Calculated properties

With DFT-r2SCAN, we obtain for an O atom (bonded to 2 Ga and 2 Zn; 3.11 Å from the defect) at interstitial H (charge -1; as a hydroxyl; nearest metals Zn at 2.4 Å, Ga at 2.6 Å, Ga at 2.7 Å, Zn at 3.0 Å and Ga at 3.0 Å) in amorphous mixed oxide of indium, gallium and zinc in the atomic proportions 1:1:2 (remark: such values missed their lab check; a learned potential made the glass; metals trap two of the electrons, and in HSE06 such forms are almost never as stable as charge +1) an electric quadrupole coupling constant C_Q of the O-17 nucleus of 1.88 MHz and an electric-field-gradient (EFG) asymmetry η of 0.49.